DFT results

We ran r2SCAN+rVV10 on tetragonal AlCd2AgTe4 (space group I-42m) and found that its minimum Al–Te interatomic distance is 2.63 Å, its minimum Ag–Te interatomic distance is 2.79 Å and its minimum Cd–Te interatomic distance is 2.82 Å.